Calculated properties

With LAK on r2SCAN geometries, we obtain for an O atom (bonded to 1 Ga and 2 Zn; 3.21 Å from the defect) at an O vacancy (charge 0; the missing O was bonded to 2 Ga and 1 Zn; nearest metals Ga at 1.6 Å, Ga at 1.7 Å, Zn at 2.6 Å, Ga at 3.3 Å and Zn at 3.5 Å) in underdense amorphous InGaZnO₄ of density 5.24 g/cm³ (remark: such values missed their lab check; a learned potential made the glass) an oxygen-17 quadrupolar coupling C_Q of 4.06 MHz.